First-principles data

wurtzite AlN [P63mc], W on Al's site, charge 0, spin 3/2, about Cs symmetry, nucleus: Al with 4 N at 1.88 to 1.89 Å, 3.23 Å from the atom with the most spin | HSE (remark: the ground state is unsure) | ²⁷Al CQ: 2.41 MHz | EFG asymmetry parameter η: 0.10 | ∫(ρ↑ − ρ↓) dV over the atom's Voronoi cell: 0.018 electrons | s-orbital spin population in the atom's PAW sphere: 0.005 electrons | PAW-sphere p spin population of the atom: 0.007 electrons | d-orbital spin population in the atom's PAW sphere: 0.003 electrons
alpha-Al2O3, nearest-neighbor Zn_{Al}–Hf_{Al} pair, charge -1, spin 1/2, about C1 symmetry, nucleus: Al with 6 O at 1.81 to 2.00 Å, 3.27 Å from the atom with the most spin | DD-PBE0 on HSE06 geometries | ²⁷Al CQ: -3.89 MHz | ∫(ρ↑ − ρ↓) dV over the atom's Voronoi cell: 0.006 electrons